DFT results

When the reaction Ru(dmbd)(CO)2* + H2 → Ru(dmbd)(CO)2(H2) (which leaves the surface) on β-Si3N4(0001) with 6.0 OH and 6.0 NH per nm², carrying the product of Ru(dmbd)(CO)3 → Ru(dmbd)(CO)2* + CO (1.50 nm² cell) is calculated with ωB97M-V//r2SCAN+rVV10 (remark: not checked against measurements; the saddle may be that of another motion; the slab has a lower form), the activation energy from the adsorbed state is 0.48 eV and the apparent activation energy relative to the separated reactants is 0.38 eV.